Ge2O8SnZn2 in C2/m | GGA-PBEsol (remark: doubtful: the cell and its end members may not have kept one structure) | energy of mixing from Zn2Ge3O8 and Zn2Sn3O8 in the C2/m structure: 25.70 meV/atom